When the reaction Al(CH3)2* → AlCH3* + CH3* (decomposition of an adsorbed fragment; the group's CH3 moves to a surface Ga atom that is three or more bonds from its site, and its Al atom bonds to a surface N atom that is two bonds from its site) at two bonded surface atoms (Ga-H and N-Al(CH3)2) on otherwise unpassivated GaN(101̄0) surface (lateral cell area of 1.32 nm²) is calculated with r2SCAN+rVV10, the r(C-Ga), bond formed, in the product geometry is 1.97 angstrom and the r(Al-N), bond formed, in the product geometry is 1.88 angstrom.